Calculated properties

gaseous CrCp(CO)(NO), name: carbonyl(cyclopentadienyl)(nitrosyl)chromium by binary-encounter-Bethe (BEB) theory on Hartree-Fock orbitals with an ωB97M-V threshold (remark: not checked against measurements; its ionization threshold is unsure; spin-contaminated) => total electron-impact ionization cross section at 8 eV 0.0504 Å², total electron-impact ionization cross section at 10 eV 0.479 Å², total electron-impact ionization cross section at 12 eV 1.33 Å², total electron-impact ionization cross section at 15 eV 2.67 Å², total electron-impact ionization cross section at 20 eV 5.77 Å², total electron-impact ionization cross section at 30 eV 11.4 Å²
gaseous ZrCpH2, name: (cyclopentadienyl)dihydridozirconium by binary-encounter-Bethe (BEB) theory on G0W0 levels//ωB97X-D3(BJ) (remark: not checked against measurements) => total electron-impact ionization cross section at 8 eV 0.251 Å², total electron-impact ionization cross section at 10 eV 0.824 Å², total electron-impact ionization cross section at 12 eV 2.46 Å², total electron-impact ionization cross section at 15 eV 4.93 Å², total electron-impact ionization cross section at 20 eV 8.96 Å², total electron-impact ionization cross section at 30 eV 14.2 Å²
gaseous Cr(CO)4(SMe2), name: tetracarbonyl(dimethyl sulfide)chromium by binary-encounter-Bethe (BEB) theory on G0W0 levels//ωB97X-D3(BJ) (remark: not checked against measurements) => total electron-impact ionization cross section at 8 eV 0.245 Å², total electron-impact ionization cross section at 10 eV 0.992 Å², total electron-impact ionization cross section at 12 eV 1.91 Å², total electron-impact ionization cross section at 15 eV 3.63 Å², total electron-impact ionization cross section at 20 eV 8.91 Å², total electron-impact ionization cross section at 30 eV 17.2 Å²
gaseous PtCl2(tmeda), name: dichloro(tetramethylethylenediamine)platinum by binary-encounter-Bethe (BEB) theory on Hartree-Fock orbitals with an ωB97M-V threshold (remark: not checked against measurements) => total electron-impact ionization cross section at 8 eV 0.0373 Å², total electron-impact ionization cross section at 10 eV 0.572 Å², total electron-impact ionization cross section at 12 eV 2.09 Å², total electron-impact ionization cross section at 15 eV 5.16 Å², total electron-impact ionization cross section at 20 eV 11.7 Å², total electron-impact ionization cross section at 30 eV 21.7 Å²
gaseous GaMe(nPr), name: methyl(propyl)gallium by binary-encounter-Bethe (BEB) theory on G0W0 levels//ωB97X-D3(BJ) (remark: not checked against measurements) => total electron-impact ionization cross section at 8 eV 0.184 Å², total electron-impact ionization cross section at 10 eV 0.610 Å², total electron-impact ionization cross section at 12 eV 1.19 Å², total electron-impact ionization cross section at 15 eV 2.92 Å², total electron-impact ionization cross section at 20 eV 6.55 Å², total electron-impact ionization cross section at 30 eV 11.5 Å²
gaseous SiMe2(vinyl), name: dimethyl(vinyl)silicon by binary-encounter-Bethe (BEB) theory on G0W0 levels//ωB97X-D3(BJ) (remark: not checked against measurements) => total electron-impact ionization cross section at 8 eV 0.127 Å², total electron-impact ionization cross section at 10 eV 0.503 Å², total electron-impact ionization cross section at 12 eV 1.22 Å², total electron-impact ionization cross section at 15 eV 2.90 Å², total electron-impact ionization cross section at 20 eV 6.58 Å², total electron-impact ionization cross section at 30 eV 11.6 Å²
gaseous HfCp(OH)2, name: (cyclopentadienyl)dihydroxohafnium by binary-encounter-Bethe (BEB) theory on G0W0 levels//ωB97X-D3(BJ) (remark: not checked against measurements) => total electron-impact ionization cross section at 8 eV 0.634 Å², total electron-impact ionization cross section at 10 eV 1.41 Å², total electron-impact ionization cross section at 12 eV 2.57 Å², total electron-impact ionization cross section at 15 eV 5.11 Å², total electron-impact ionization cross section at 20 eV 9.54 Å², total electron-impact ionization cross section at 30 eV 15.7 Å²
gaseous Cr(CO)3, name: tricarbonylchromium by binary-encounter-Bethe (BEB) theory on G0W0 levels//ωB97X-D3(BJ) (remark: not checked against measurements; a ground state's spin is unsure) => total electron-impact ionization cross section at 8 eV 0.273 Å², total electron-impact ionization cross section at 10 eV 0.914 Å², total electron-impact ionization cross section at 12 eV 1.54 Å², total electron-impact ionization cross section at 15 eV 2.36 Å², total electron-impact ionization cross section at 20 eV 4.75 Å², total electron-impact ionization cross section at 30 eV 8.76 Å²
gaseous Co(CO)2(NO), name: dicarbonyl(nitrosyl)cobalt by binary-encounter-Bethe (BEB) theory on Hartree-Fock orbitals with an ωB97M-V threshold (remark: not checked against measurements; its ionization threshold is unsure; spin-contaminated) => total electron-impact ionization cross section at 8 eV 0.0315 Å², total electron-impact ionization cross section at 10 eV 0.475 Å², total electron-impact ionization cross section at 12 eV 0.895 Å², total electron-impact ionization cross section at 15 eV 1.49 Å², total electron-impact ionization cross section at 20 eV 2.78 Å², total electron-impact ionization cross section at 30 eV 5.82 Å²
gaseous Mg(allyl)2, name: bis(allyl)magnesium by binary-encounter-Bethe (BEB) theory on G0W0 levels//ωB97X-D3(BJ) (remark: not checked against measurements) => total electron-impact ionization cross section at 8 eV 0.0835 Å², total electron-impact ionization cross section at 10 eV 1.15 Å², total electron-impact ionization cross section at 12 eV 2.18 Å², total electron-impact ionization cross section at 15 eV 4.46 Å², total electron-impact ionization cross section at 20 eV 8.78 Å², total electron-impact ionization cross section at 30 eV 14.8 Å²
gaseous AlCl2(NH3), name: amminedichloroaluminium by binary-encounter-Bethe (BEB) theory on G0W0 levels//ωB97X-D3(BJ) (remark: not checked against measurements) => total electron-impact ionization cross section at 8 eV 0.0770 Å², total electron-impact ionization cross section at 10 eV 0.474 Å², total electron-impact ionization cross section at 12 eV 1.08 Å², total electron-impact ionization cross section at 15 eV 3.18 Å², total electron-impact ionization cross section at 20 eV 6.34 Å², total electron-impact ionization cross section at 30 eV 10.5 Å²
gaseous Mo(NtBu)2Me, name: bis(tert-butylimido)(methyl)molybdenum by binary-encounter-Bethe (BEB) theory on G0W0 levels//ωB97X-D3(BJ) (remark: not checked against measurements) => total electron-impact ionization cross section at 8 eV 0.117 Å², total electron-impact ionization cross section at 10 eV 0.790 Å², total electron-impact ionization cross section at 12 eV 2.28 Å², total electron-impact ionization cross section at 15 eV 6.38 Å², total electron-impact ionization cross section at 20 eV 15.0 Å², total electron-impact ionization cross section at 30 eV 26.9 Å²
gaseous La(allyl)3, name: tris(allyl)lanthanum by binary-encounter-Bethe (BEB) theory on G0W0 levels//ωB97X-D3(BJ) (remark: not checked against measurements) => total electron-impact ionization cross section at 8 eV 0.396 Å², total electron-impact ionization cross section at 10 eV 2.12 Å², total electron-impact ionization cross section at 12 eV 4.00 Å², total electron-impact ionization cross section at 15 eV 7.80 Å², total electron-impact ionization cross section at 20 eV 14.6 Å², total electron-impact ionization cross section at 30 eV 24.0 Å²
gaseous Si(SiH3), name: (silyl)silicon by binary-encounter-Bethe (BEB) theory on G0W0 levels//ωB97X-D3(BJ) (remark: not checked against measurements) => total electron-impact ionization cross section at 8 eV 0.00882 Å², total electron-impact ionization cross section at 10 eV 0.614 Å², total electron-impact ionization cross section at 12 eV 1.48 Å², total electron-impact ionization cross section at 15 eV 3.07 Å², total electron-impact ionization cross section at 20 eV 5.54 Å², total electron-impact ionization cross section at 30 eV 8.26 Å²
gaseous IrCp(OH2), name: aqua(cyclopentadienyl)iridium by binary-encounter-Bethe (BEB) theory on Hartree-Fock orbitals with an ωB97M-V threshold (remark: not checked against measurements; a ground state's spin is unsure) => total electron-impact ionization cross section at 8 eV 0.699 Å², total electron-impact ionization cross section at 10 eV 1.85 Å²
gaseous Ti(OtBu), name: (tert-butoxo)titanium by binary-encounter-Bethe (BEB) theory on G0W0 levels//ωB97X-D3(BJ) (remark: not checked against measurements; a ground state's spin is unsure) => total electron-impact ionization cross section at 8 eV 0.931 Å², total electron-impact ionization cross section at 10 eV 1.88 Å², total electron-impact ionization cross section at 12 eV 2.85 Å², total electron-impact ionization cross section at 15 eV 4.78 Å², total electron-impact ionization cross section at 20 eV 8.65 Å², total electron-impact ionization cross section at 30 eV 13.9 Å²
gaseous Au(C2H4), name: (ethylene)gold by binary-encounter-Bethe (BEB) theory on G0W0 levels//ωB97X-D3(BJ) (remark: not checked against measurements) => total electron-impact ionization cross section at 8 eV 0.235 Å², total electron-impact ionization cross section at 10 eV 0.670 Å², total electron-impact ionization cross section at 12 eV 1.69 Å², total electron-impact ionization cross section at 15 eV 3.47 Å², total electron-impact ionization cross section at 20 eV 6.29 Å², total electron-impact ionization cross section at 30 eV 10.0 Å²
gaseous TiCp, name: (cyclopentadienyl)titanium by binary-encounter-Bethe (BEB) theory on G0W0 levels//ωB97X-D3(BJ) (remark: not checked against measurements; a ground state's spin is unsure) => total electron-impact ionization cross section at 8 eV 1.02 Å², total electron-impact ionization cross section at 10 eV 2.17 Å², total electron-impact ionization cross section at 12 eV 3.52 Å², total electron-impact ionization cross section at 15 eV 5.49 Å², total electron-impact ionization cross section at 20 eV 8.80 Å², total electron-impact ionization cross section at 30 eV 13.2 Å²
gaseous TaCl(NMe2), name: chloro(dimethylamido)tantalum by binary-encounter-Bethe (BEB) theory on Hartree-Fock orbitals with an ωB97M-V threshold (remark: not checked against measurements; a ground state's spin is unsure; spin-contaminated) => total electron-impact ionization cross section at 8 eV 0.278 Å²
gaseous Hf(OMe), name: methoxohafnium by binary-encounter-Bethe (BEB) theory on G0W0 levels//ωB97X-D3(BJ) (remark: not checked against measurements) => total electron-impact ionization cross section at 8 eV 1.21 Å², total electron-impact ionization cross section at 10 eV 2.68 Å², total electron-impact ionization cross section at 12 eV 3.91 Å², total electron-impact ionization cross section at 15 eV 5.54 Å², total electron-impact ionization cross section at 20 eV 7.76 Å², total electron-impact ionization cross section at 30 eV 10.2 Å²
gaseous Sn(OAc), name: (acetato)tin by binary-encounter-Bethe (BEB) theory on G0W0 levels//ωB97X-D3(BJ) (remark: not checked against measurements) => total electron-impact ionization cross section at 8 eV 0.379 Å², total electron-impact ionization cross section at 10 eV 0.953 Å², total electron-impact ionization cross section at 12 eV 1.64 Å², total electron-impact ionization cross section at 15 eV 2.90 Å², total electron-impact ionization cross section at 20 eV 5.42 Å², total electron-impact ionization cross section at 30 eV 8.91 Å²
gaseous SiCl2(NiPr2), name: dichloro(diisopropylamido)silicon by binary-encounter-Bethe (BEB) theory on G0W0 levels//ωB97X-D3(BJ) (remark: not checked against measurements) => total electron-impact ionization cross section at 8 eV 0.0142 Å², total electron-impact ionization cross section at 10 eV 0.353 Å², total electron-impact ionization cross section at 12 eV 0.982 Å², total electron-impact ionization cross section at 15 eV 4.00 Å², total electron-impact ionization cross section at 20 eV 10.9 Å², total electron-impact ionization cross section at 30 eV 20.6 Å²
gaseous Zn(Me-amd), name: (N,N'-dimethylacetamidinato)zinc by binary-encounter-Bethe (BEB) theory on G0W0 levels//ωB97X-D3(BJ) (remark: not checked against measurements) => total electron-impact ionization cross section at 8 eV 0.252 Å², total electron-impact ionization cross section at 10 eV 0.998 Å², total electron-impact ionization cross section at 12 eV 1.94 Å², total electron-impact ionization cross section at 15 eV 3.69 Å², total electron-impact ionization cross section at 20 eV 7.41 Å², total electron-impact ionization cross section at 30 eV 12.8 Å²
gaseous Mn(OH)(Me-amd), name: (N,N'-dimethylacetamidinato)(hydroxo)manganese by binary-encounter-Bethe (BEB) theory on G0W0 levels//ωB97X-D3(BJ) (remark: not checked against measurements) => total electron-impact ionization cross section at 8 eV 0.0110 Å², total electron-impact ionization cross section at 10 eV 0.445 Å², total electron-impact ionization cross section at 12 eV 1.34 Å², total electron-impact ionization cross section at 15 eV 3.32 Å², total electron-impact ionization cross section at 20 eV 7.79 Å², total electron-impact ionization cross section at 30 eV 14.3 Å²